When a Mn_Cu center (site 1 of 2) in orthorhombic Cu₃PS₄ (space group Pmn2₁) (1 in every 12 substituted) is calculated with HSE06 hybrid DFT (remark: doubtful: it includes the strain energy of another functional's geometry), the substitutional energy is 0.28 eV.

When Si substituting for In (site 1 of 3) in In3Ga3B2As8 (space group Pm) (1 in 6) is calculated with r2SCAN+D3(BJ)-ATM (remark: doubtful), the substitutional energy is 1.00 eV.

We ran r2SCAN meta-GGA on a Ti_Ca center (next to 12 Al, 3 Ba and 1 Ca) in trigonal BaCa₃Al₈ intermetallic (space group P3m1) (1 in every 9 substituted) (remark: doubtful: it includes the strain energy of another functional's geometry) and found that its substitutional energy is 1.43 eV.

When a P_Sb center in orthorhombic CuSbSnS₄ (space group Imma) (1 in every 4 substituted) is calculated with DFT-LDA (remark: doubtful: it includes the strain energy of another functional's geometry), the substitutional energy is 0.30 eV.

When Ca substituting for Ba (10-fold site) in Ba2CdS3 (space group Pnma) (1 in 16) is calculated with DFT-LDA (remark: doubtful: it includes the strain energy of another functional's geometry), the substitutional energy is 0.70 eV.

We ran r2SCAN meta-GGA on Pb substituting for In (next to 4 P) in In3Al3P5Sb (space group Pm) (1 in 6) and found that its substitutional energy is 1.61 eV.

We ran r2SCAN meta-GGA on Sb substituting for Sn (site 3 of 3) in AuCuSn2 (space group P-1) (1 in 12) and found that its substitutional energy is 0.17 eV.

When a La_Sc center in trigonal scandium carbide (Sc₂C) (space group P3̄m1) (1 in every 18 substituted) is calculated with r2SCAN+D3(BJ)-ATM+SOC, the substitutional energy is 1.07 eV.